Computed values

According to PBE0-D3(BJ)//ωB97X-D3(BJ), the gas-phase dissociative electron attachment e⁻ + CrO2(OH)(OiPr) → CrO2(OH) + OiPr⁻ (remark: not checked against measurements; the double hybrid and the other functionals disagree) has a 0 K thermochemical limit for the reaction of 1.34 eV.
At the r2SCAN on HSE06 geometries level, Ti_B in BN [F4̄3m] (charge -1, spin 1, about Td symmetry, nucleus: Ti with 4 N at 1.89 Å, part of the defect and with the most spin) (remark: transition-metal guests' couplings missed their lab check; the orbital term is left out, and may be large; in a test radical the isotropic part was over 25% off the all-electron value) shows an axial component of the ⁴⁷Ti hyperfine tensor, (A∥ − a_iso)/2 of 0.00 MHz.